formula  symmetry  case  method  result
Ni₂Ir₄W₅Mo  Cm  (001)-plane biaxial strain: -1.2%  DFT-PBEsol  mean density of states in a window of roughly ±0.4 eV centred on EF 0.728 states/eV per atom; energy difference ΔE with respect to the unstrained lattice 5.863 meV per atom; direction-averaged in-plane stress σip (positive for tension) -5.671 GPa
AlGaRh₂Hf₂  P-6m2  -  MACE-MPA-0 (machine-learned potential)  B0 155 GPa
CuBSSe  Cc  pressurized to 8 GPa  DFT-HSE06  computed minimum direct band gap 2.186 eV; mh* (harmonic average over directions) 0.362 mₑ
HfSe  P63/mmc  -  HSE03  volume 18.9 Å3/atom